Computed values

Calculations on AgCl₃K (space group R3̄c) (-1.6% (0001) biaxial strain) with DFT-PBEsol yield a theoretical band-gap energy of 0.00 eV.